Simulation summary

According to DFT (LDA), the point defect Ta_Hf in MgHfZrPd in P4mm (1 in every 8 substituted) has an electronic DOS in a window of about ±0.4 eV centered on the Fermi energy of 0.630 states/eV per atom.
At the DFT-PBEsol level, the neutral point defect V_Ga (next to 8 Ga and 4 Hf) in ordered Hf₀.₅Zr₀.₅Ga₃ in P4/mmm (calculated in a cell of 32 atoms) shows an electronic DOS in a window of about ±0.4 eV centered on the Fermi energy of 0.346 states/eV per atom.
At the DFT-PBEsol level, Pt substituting for Cu in UCu2As2 in P-3m1 (1 in 12) shows an electronic DOS in a window of about ±0.4 eV centered on the Fermi energy of 1.057 states/eV per atom, a near-E_F spin polarization of 84.64 %, a cell spin magnetic moment of 11.01 μ_B and a largest on-site spin moment of 1.780 μ_B.
At the r2SCAN+SOC level, Pt₇AlGe₂ in I4/mmm shows an electronic DOS in a window of about ±0.4 eV centered on the Fermi energy of 0.417 states/eV per atom.